First-principles data

trigonal ordered ZnS$_{0.5}$Se$_{0.375}$Te$_{0.125}$ (P3m1), S-site P (PS) (site 3 of 4), on 1 of 12 sublattice sites
functional: r2SCAN meta-GGA
unit-cell parameter a: 3.938 angstrom
unit-cell edge length c: 26.00 angstrom
average of the 4 shortest interatomic distances from the doping site: 2.322 angstrom
relative change in volume per atom: 0.093 %

(1 0 1)-oriented tetragonal Zn$_4$Cu$_4$Ca surface (I4/m), 7.6 Å thick layer
functional: PET-MAD-S 1.6 (machine-learned potential)
specific surface energy: 1.25 J/m^2

monoclinic ordered In$_{0.5}$Al$_{0.5}$Se$_{0.25}$S$_{0.75}$ (Cm)
functional: DFT (PBEsol)
average DOS within approximately ±0.4 eV of the Fermi level: 0.079 states/eV per atom

Mn$_2$CaNP, (100) film, ~7 Å thick, indexed on the ordered crystal's axes
functional: HSE12s
net magnetization: 1.38 Bohr magnetons per atom

scheelite-type MoSrO$_4$, Mo-site Y (YMo), 25% Y-doped
functional: PBEsol+SOC
M$_{tot}$ per cell: 2.998 Bohr magnetons
max. atomic spin moment m$_s$: 0.624 Bohr magnetons
magnitude of the largest atomic orbital magnetic moment: 0.006 Bohr magnetons

monoclinic BiSc$_2$SbTe$_6$ (Pm), sheet, layer count 2
functional: r2SCAN+D3(BJ)
remark: doubtful
valence band maximum below the vacuum level: 3.57 eV

InGa5AlAs7 (Cm), Se substituting for As (site 7 of 7), 1 in 21
functional: HSE06 hybrid DFT
remark: doubtful: it includes the strain energy of another functional's geometry
ΔE$_{sub}$: 0.83 eV

(0 1 0)-oriented orthorhombic WTa$_5$ surface (Cmmm), 6.9 Å thick layer
functional: DFT (PBEsol)
specific surface energy: 2.69 J/m^2

trigonal Mo$_6$Nb$_2$C$_3$N$_5$ (P3m1), Mo-site W (WMo) (site 2 of 6), 5.56% W-doped
functional: SCAN
average DOS within approximately ±0.4 eV of the Fermi level: 0.318 states/eV per atom

orthorhombic Al$_6$P$_5$As (C222), Al-site Hg (HgAl) (next to 1 As and 3 P), on 1 of 24 sublattice sites
functional: mBEEF
computed largest E$_g$ near the Fermi energy: 1.879 eV
computed electronic gap between occupied and empty levels: 0.000 eV

tetragonal GaBa (I4/mmm), neutral C in an interstitial position (C$_{i}$), 64 atoms/cell
functional: DFT (PBEsol)
average DOS within approximately ±0.4 eV of the Fermi level: 0.699 states/eV per atom

tetragonal GaCuPt$_2$Sr (I$\bar{4}$m2)
functional: MS-PBEl
computed band-gap energy: 0.00 eV

Pt3Au2 (R-3m)
functional: r2SCAN meta-GGA
average DOS within approximately ±0.2 eV of the Fermi level: 0.942 states/eV per atom

(0 1 0)-oriented monoclinic Al$_2$Zn$_3$Mg$_2$ surface (C2/m), 10.2 Å thick layer
functional: SevenNet-l3i5 (machine-learned potential)
specific surface energy: 0.67 J/m^2

rhombohedral Ta$_8$Ge$_5$ (R$\bar{3}$m), Ge-site Sn (SnGe) (12-fold site), on 1 of 10 sublattice sites
functional: r2SCAN meta-GGA
unit-cell parameter a: 5.620 angstrom
unit-cell edge length c: 26.07 angstrom
average of the 12 shortest interatomic distances from the doping site: 2.823 angstrom
relative change in volume per atom: 1.804 %

(1 0 0)-oriented orthorhombic Ti$_2$WHfO$_8$ surface (Cmmm), 9.9 Å thick layer
functional: HSE06 hybrid DFT
remark: doubtful: it includes the strain energy of another functional's geometry
specific surface energy: 0.83 J/m^2

orthorhombic CrWO$_4$ (Cmmm), W-site Mo (MoW), on 1 of 4 sublattice sites
functional: r2SCAN meta-GGA
remark: not the ground state; doubtful: the cells may differ in a second way, such as a distortion that only some of them made, so their differences needn't come from the stated change
average DOS within approximately ±0.4 eV of the Fermi level: 0.158 states/eV per atom
DOS spin polarization near E$_F$: 52.06 %
M$_{tot}$ per cell: 14 Bohr magnetons

(11$\bar{2}$0)-oriented rhombohedral ordered Hg$_{0.6}$Zn$_{0.4}$Te surface (R3m), 6.7 Å thick layer
functional: r2SCAN meta-GGA
valence band maximum below the vacuum level: 5.26 eV

rhombohedral Ag$_3$NO$_3$Se (R3c), Se-site Ge (GeSe), on 1 of 4 sublattice sites
functional: DFT-LDA
remark: doubtful: it includes the strain energy of another functional's geometry
ΔE$_{sub}$: -2.48 eV

(1 1 0)-oriented tetragonal ZnAgYLa surface (P4mm), 10.2 Å thick layer
functional: HSE06 hybrid DFT
computed band-gap energy: 0.00 eV

tetragonal PtCo$_2$Rh (I$\bar{4}$m2)
functional: DFT (PBEsol)
net magnetization: 1.10 Bohr magnetons per atom

monoclinic Ni$_2$Pt$_6$Nb (C2/m)
functional: MACE-MPA-0 (machine-learned potential)
lowest optical phonon frequency at Γ (imaginary shown as negative): 89.77 cm-1

monoclinic ordered Zr$_{0.5}$Ti$_{0.5}$I$_2$ (Cm)
functional: rVV10
E$_{form}$: -1.11 eV/atom

(11$\bar{2}$0)-oriented trigonal ordered Ba$_{0.5}$Ca$_{0.5}$ZnGe surface (P$\bar{3}$m1), 4.3 Å thick layer
functional: DFT (PBEsol)
remark: doubtful
workfunction: 2.96 eV

trigonal AgRuF$_6$ (P$\bar{3}$1c), Ru-site Fe (FeRu), on 1 of 6 sublattice sites
functional: r2SCAN+rVV10
M$_{tot}$ per cell: 18 Bohr magnetons
max. atomic spin moment m$_s$: 2.958 Bohr magnetons

(1 1 0)-oriented monoclinic Rb$_2$Te$_5$ surface (C2/m), 13.5 Å thick layer
functional: rMS-RPBEl
remark: doubtful: it includes the strain energy of another functional's geometry
specific surface energy: 0.05 J/m^2

(1 0 0)-oriented tetragonal InZr$_2$Mg surface (I4/mmm), 6.5 Å thick layer
functional: PET-OMat-S (machine-learned potential)
specific surface energy: 1.28 J/m^2

enargite-type Cu$_3$SbS$_4$, Cu-site Sc (ScCu) (site 2 of 2), on 1 of 12 sublattice sites
functional: r2SCAN+SOC
remark: doubtful: it includes the strain energy of another functional's geometry
ΔE$_{sub}$: -3.13 eV

rhombohedral ordered Sr$_{0.5}$Ca$_{0.5}$S$_{0.5}$Se$_{0.5}$ (R3m), neutral vacancy on the S sublattice (VS), 28 atoms/cell
functional: HSE06 hybrid DFT
mean outward relaxation of the nearest neighbours around the defect: 0.012 angstrom
maximum host-atom displacement: 0.028 angstrom

tetragonal Al$_2$ZrSi (I4/mmm), Al-site Sn (SnAl), on 1 of 18 sublattice sites
functional: SG4
average DOS within approximately ±0.4 eV of the Fermi level: 0.377 states/eV per atom

SrNiSi3 (I4mm), (100) surface, 6.2 Å film
functional: r2SCAN meta-GGA
workfunction: 3.81 eV

hR24-WB$_3$
functional: mBEEF
remark: doubtful: it includes the strain energy of another functional's geometry
E$_{form}$: -0.25 eV/atom